Relaxed structures from a DFT study of Ti on Si's site next to interstitial F in SiC (P63mc)

They can include metastable forms and reference structures, such as a clean host or a free molecule. Learned potentials proposed many of the starting structures, and made any amorphous part.

A periodic cell (C80FSi79Ti, charge -1), relaxed in r2SCAN:
161
Lattice="-6.1558 10.6621 0 7.6947 -2.6655 -10.0771 -12.3115 -5.3311 0" pbc="T T T"
Si 0.006 -5.326 -10.075
Si -4.617 -2.669 -10.071
Si -1.535 -2.662 -10.075
Si -6.159 -0.003 -10.071
Si -3.079 -0.001 -10.073
Si 0 0.003 -10.075
Si -7.696 2.669 -10.071
Si -4.617 2.665 -10.072
Si -1.536 2.665 -10.073
Si 1.541 2.665 -10.073
Si -3.073 5.328 -10.076
Si 0.001 5.329 -10.072
Si 3.075 5.327 -10.076
C -6.261 -5.206 -8.276
C 4.537 -2.712 -8.253
C -10.718 2.513 -8.275
C -2.952 -5.259 -8.233
C -4.61 -2.653 -8.184
C 1.522 -2.662 -8.191
C -7.711 -2.646 -8.187
C -1.529 -2.641 -8.187
C -9.224 -0.022 -8.187
C -6.156 -0.001 -8.184
C -3.079 0.004 -8.186
C -0.004 0.007 -8.188
C 3.055 0.002 -8.192
C -7.679 2.668 -8.184
C -4.614 2.661 -8.185
C -1.541 2.66 -8.186
C 1.538 2.665 -8.186
C -6.128 5.334 -8.187
C -3.078 5.314 -8.188
C -0.008 5.313 -8.189
Ti -4.61 -6.214 -7.572
Si -6.169 -3.524 -7.571
Si -3.06 -3.539 -7.561
Si -0.002 -3.549 -7.56
Si -7.699 -0.891 -7.556
Si -4.615 -0.884 -7.557
Si -1.537 -0.877 -7.558
Si 1.533 -0.883 -7.559
Si 4.612 -0.899 -7.558
Si -9.214 1.754 -7.57
Si -6.152 1.776 -7.557
Si -3.077 1.776 -7.557
Si 0 1.78 -7.558
Si 3.072 1.771 -7.557
Si -4.607 4.438 -7.558
Si -1.535 4.437 -7.557
Si 1.532 4.443 -7.557
Si -7.67 4.455 -7.56
Si -3.099 7.096 -7.577
Si -0.011 7.111 -7.555
F -12.325 3.547 -6.928
C -9.243 -3.549 -5.659
C -6.16 -3.548 -5.665
C -3.071 -3.545 -5.661
C -10.773 -0.896 -5.659
C -7.698 -0.889 -5.661
C -4.621 -0.888 -5.662
C -1.544 -0.883 -5.663
C 1.523 -0.885 -5.66
C -9.231 1.775 -5.664
C -6.157 1.776 -5.664
C -3.082 1.773 -5.663
C -0.003 1.778 -5.662
C -7.681 4.449 -5.658
C -4.614 4.441 -5.664
C -1.544 4.429 -5.659
C -6.157 7.11 -5.664
C -3.087 7.104 -5.673
C -7.762 -6.186 -5.614
C -12.317 1.704 -5.612
C -10.725 4.471 -5.516
Si -6.17 -5.323 -5.01
Si -7.698 -2.667 -5.041
Si -4.619 -2.668 -5.044
Si -1.537 -2.661 -5.042
Si -9.237 0.001 -5.041
Si -6.16 -0.001 -5.042
Si -3.083 -0.002 -5.04
Si -0.007 0.002 -5.038
Si 3.048 0.014 -5.012
Si -10.773 2.651 -5.009
Si -7.696 2.668 -5.043
Si -4.62 2.665 -5.044
Si -1.544 2.66 -5.038
Si 1.538 2.667 -5.039
Si -9.204 5.349 -5.003
Si -6.148 5.334 -5.039
Si -3.075 5.332 -5.045
Si -0.003 5.299 -5.011
Si -4.615 7.998 -5.045
Si -1.549 7.992 -5.028
C -10.773 -2.665 -3.151
C -7.695 -2.667 -3.151
C -4.618 -2.67 -3.154
C -9.236 0.002 -3.152
C -6.16 -0.002 -3.154
C -3.083 -0.003 -3.153
C -7.696 2.667 -3.151
C -4.623 2.665 -3.161
C -1.543 2.662 -3.15
C -3.077 5.333 -3.157
C -7.693 7.995 -3.158
C -4.614 7.996 -3.156
C -9.248 -5.325 -3.128
C -12.313 -0.016 -3.127
C -0.004 0 -3.15
C -13.856 2.662 -3.136
C -10.772 2.654 -3.122
C -12.321 5.336 -3.122
C -9.213 5.342 -3.117
C -6.151 5.334 -3.149
Si -10.777 -4.438 -2.511
Si -7.702 -4.44 -2.505
Si -12.311 -1.784 -2.511
Si -9.229 -1.774 -2.526
Si -6.155 -1.779 -2.521
Si -3.077 -1.784 -2.526
Si -13.85 0.883 -2.512
Si -10.774 0.88 -2.506
Si -7.697 0.89 -2.521
Si -4.623 0.89 -2.527
Si -1.544 0.885 -2.517
Si -15.393 3.556 -2.512
Si -12.315 3.551 -2.51
Si -9.232 3.556 -2.51
Si -6.157 3.556 -2.521
Si -3.086 3.556 -2.533
Si -10.77 6.218 -2.51
Si -7.683 6.224 -2.504
Si -4.613 6.22 -2.521
Si -6.155 8.878 -2.531
C -3.096 3.562 -0.654
C -6.156 8.866 -0.652
C -10.769 -4.435 -0.628
C -12.304 -1.778 -0.628
C -9.218 -1.767 -0.642
C -6.15 -1.776 -0.626
C -13.852 0.885 -0.617
C -10.772 0.885 -0.615
C -7.695 0.893 -0.627
C -4.626 0.894 -0.642
C -1.543 0.886 -0.626
C -15.392 3.555 -0.616
C -12.314 3.552 -0.616
C -9.234 3.553 -0.617
C -6.16 3.557 -0.628
C -13.851 6.223 -0.614
C -10.772 6.217 -0.618
C -7.689 6.219 -0.615
C -4.617 6.219 -0.627
C -9.232 8.873 -0.64
Si -10.754 -2.655 -0.009
Si -6.157 0.004 -0.002
Si -3.097 -0.012 -0.018
Si -4.622 2.666 0
Si -1.554 2.685 -0.028
Si -3.084 5.329 0.001
Si -6.146 10.64 -0.026
